Computed values

decomposition of surface-bound CH₃CHNHCH₃ to surface-bound CH₃CNHCH₃ and hydrogen adatom on Ru(101̄5) by rev-vdW-DF2 => d_TS(C-H), breaking bond 1.57 Å, transition-state imaginary-mode wavenumber with immobile slab atoms, sign dropped 826 cm⁻¹, Bader charge on the adsorbate in the transition state (net) -0.09 e, ΔZPE‡ (forward) -0.16 eV